Calculated properties

Rh5Si2B (Pbam) was studied in r2SCAN, where its average QTAIM atomic volume of Rh equals 14.8 Å3, its average QTAIM atomic volume of Si equals 9.6 Å3 and its average QTAIM atomic volume of B equals 6.8 Å3.
PdRhCo2 (P4/mmm) was studied in r2SCAN, where its average QTAIM atomic volume of Co equals 10.7 Å3, its average QTAIM atomic volume of Rh equals 15.1 Å3 and its average QTAIM atomic volume of Pd equals 15.5 Å3.
Tl2CaIrO6 (P21/c) was studied in r2SCAN, where its average QTAIM atomic volume of Tl equals 17.7 Å3, its average QTAIM atomic volume of Ca equals 11.3 Å3, its average QTAIM atomic volume of Ir equals 11.1 Å3 and its average QTAIM atomic volume of O equals 12.3 Å3.
C8H14N6S2Zn (P-1) was studied in r2SCAN+rVV10, where its average QTAIM atomic volume of Zn equals 11.4 Å3, its average QTAIM atomic volume of C equals 8.3 Å3, its average QTAIM atomic volume of N equals 13.3 Å3, its average QTAIM atomic volume of H equals 6.2 Å3 and its average QTAIM atomic volume of S equals 27.8 Å3.
TiScB4 (Immm) was studied in r2SCAN, where its average QTAIM atomic volume of Sc equals 8.8 Å3, its average QTAIM atomic volume of Ti equals 9.0 Å3 and its average QTAIM atomic volume of B equals 9.4 Å3.
Within r2SCAN, Al12Ni (Im-3) is found to have an average QTAIM atomic volume of Ni of 20.1 Å3 and an average QTAIM atomic volume of Al of 15.5 Å3.
Within r2SCAN, K2IrNH3Cl5 (Pnma) is found to have an average QTAIM atomic volume of K of 22.1 Å3, an average QTAIM atomic volume of Ir of 14.8 Å3, an average QTAIM atomic volume of N of 13.5 Å3, an average QTAIM atomic volume of H of 3.5 Å3 and an average QTAIM atomic volume of Cl of 31.4 Å3.
Ca2GeTe3 (Immm) was studied in r2SCAN+rVV10, where its average QTAIM atomic volume of Ca equals 14.6 Å3, its average QTAIM atomic volume of Ge equals 21.0 Å3 and its average QTAIM atomic volume of Te equals 43.9 Å3.
C7H11MnN2O4P (P21) was studied in r2SCAN+rVV10, where its average QTAIM atomic volume of N equals 12.4 Å3, its average QTAIM atomic volume of H equals 5.1 Å3, its average QTAIM atomic volume of Mn equals 10.7 Å3, its average QTAIM atomic volume of C equals 10.0 Å3, its average QTAIM atomic volume of P equals 3.3 Å3 and its average QTAIM atomic volume of O equals 16.9 Å3.
C10H8Br2CdN2 (C2/c) was studied in r2SCAN+rVV10, where its average QTAIM atomic volume of N equals 14.0 Å3, its average QTAIM atomic volume of H equals 6.6 Å3, its average QTAIM atomic volume of Cd equals 16.5 Å3, its average QTAIM atomic volume of C equals 10.2 Å3 and its average QTAIM atomic volume of Br equals 38.7 Å3.
Within r2SCAN, Ta11O2 (P1) is found to have an average QTAIM atomic volume of Ta of 17.4 Å3 and an average QTAIM atomic volume of O of 8.9 Å3.
Within r2SCAN, Ga3Pd12Sb (P4/mmm) is found to have an average QTAIM atomic volume of Pd of 15.7 Å3, an average QTAIM atomic volume of Ga of 12.1 Å3 and an average QTAIM atomic volume of Sb of 16.6 Å3.